Computed values

With SevenNet-l3i5+D3(BJ) (machine-learned potential), we obtain for the Pb(In) defect (site 2 of 3) in In3Al5P6As2 (space group Pm) (site fraction 1/6) a substitution energy of 0.97 eV.